DFT results

Formula; Space group; Method; Computed smallest valence-to-conduction band separation at the same k-point [eV]; Computed Eg^SOC [eV]
triclinic Ga₁₈Al₁₇Ge₂As₃₅; P1; HSE06 hybrid DFT; 1.86; 1.76
triclinic Mg₁₆Ge₁₀Si₆AsN₃₁; P1; HSE06 hybrid DFT; 3.62; 3.61